Calculated properties

Crystal; Symmetry; Case; Method; Remark; Minimum recoil energy to leave any persistent lattice defect [eV]; Displacement threshold Td for generating any Frenkel pair [eV]
AlSb; F-43m, no. 216; primary Al recoil, PKA coordinated by 4 Sb, 144-atom supercell, 0 K, recoil direction [-1 0.15 0.55], 46° from the direction to a bonded neighbor, impact parameter 1.2 Å with the Sb atom 5.0 Å ahead; r2SCAN molecular dynamics; not checked against measurements; 19.7; 19.7